First-principles data

With diffusion Monte Carlo on cohesion (with LDA's fixed nodes), we obtain for tetragonal OTeZr (space group P4/nmm) a diffusion Monte Carlo cohesive energy of 6.149 eV per atom.